Within optB88-vdW, Mg3Y4Ga in P4/mmm is found to have a DOS near EF (about ±0.4 eV) of 0.909 states/eV per atom.

A Br-for-Cl substitution (BrCl) (site 2 of 2) in Rb4AuICl2 in P2/m (1 in 8) was studied in DFT-HSE06, where its theoretical widest gap in the density of states around EF equals 3.725 eV and its theoretical highest occupied to lowest unoccupied eigenvalue gap equals 3.725 eV.

Within HSE12s, the (10-10) facet of Au-Ag compound Au2Ag7 in P-62m (6.9 Å film) (remark: doubtful) is found to have a DOS near EF (about ±0.2 eV) of 0.277 states/eV per atom.

Within DFT-HSE06, the (101) facet of Ta3B2 (tantalum boride) in P4/mbm (8.7 Å film) (remark: doubtful: it includes the strain energy of another functional's geometry) is found to have a surface energy σ of 3.99 J m⁻².